Simulation summary

Mn6Au(P3O10)(P2O7)2 (P21/m) by r2SCAN+U -> density 4.02 g/cm³, energy above competing phases 45 meV/atom
Sr3AlO4F (I4/mcm), site: Sr2 by PBEsol, at the ground state's structure -> estimated depth of Ce³⁺'s 5d level below the conduction band 0.76 eV
SrNi<sub>4</sub>Cu<sub>8</sub> (I4/mmm, tetragonal) by r²SCAN -> density 8.23 g/cm³, energy above competing phases 53 meV/atom, cohesive energy 3.95 eV/atom, states at Fermi level 0.52 per eV per atom
ThMnAl (Imma, orthorhombic) by r²SCAN -> shear modulus 51 GPa, Young's modulus 123 GPa
Ta<sub>3</sub>MnFe<sub>8</sub> (P3m1, trigonal) by r²SCAN -> largest atomic moment 3.60 μB, magnetisation 1.46 T, size of the spin polarisation at Fermi level 19 %, lead of parallel spins over the best other order 14 meV per magnetic atom
TiGeSi (Cmcm) by r²SCAN -> net moment 0.00 μB per atom
Ge<sub>2</sub>SiSe<sub>6</sub> (Ibam, orthorhombic) by r2SCAN+rVV10 -> calculated band gap 1.17 eV
ErAuGe (P6<sub>3</sub>mc, hexagonal) by r²SCAN -> bulk modulus 106 GPa
Bi<sub>2</sub>SeS<sub>2</sub>(0001) slab (R-3m, rhombohedral) by band alignment in G0W0 (on r2SCAN's bands) -> ionisation energy by G0W0 6.86 eV, electron affinity by G0W0 at the most stable face 5.51 eV
Al<sub>10</sub>Ge<sub>2</sub>O<sub>19</sub> (P1, triclinic) by DD-r2SCANH with spin-orbit coupling -> excess of the least direct gap over the band gap by DD-r2SCANH 0.00 eV
Sc<sub>3</sub>Cd<sub>2</sub>In (P-3m1, trigonal) by r2SCAN+rVV10 (remark: the magnetic order is undecided) -> largest atomic moment 0.17 μB, magnetisation 0.00 T, size of the spin polarisation at Fermi level 0.00 %, lead of parallel spins over the best other order -3 meV per magnetic atom
Ba<sub>4</sub>TiIrO<sub>8</sub> (Cmmm, orthorhombic) by r²SCAN -> net moment 0.00 μB per atom